Calculated properties

NbS2, sheet, +2% uniaxial strain in its plane, at right angles to a shortest lattice vector, other dimensions held
functional: WC
remark: without LO-TO splitting
highest phonon wavenumber at q = 0 (without LO–TO splitting): 394 cm-1

PbCa3O4 (Pm-3m, no. 221)
functional: PBEsol
remark: without LO-TO splitting
highest phonon wavenumber at q = 0 (without LO–TO splitting): 318 cm-1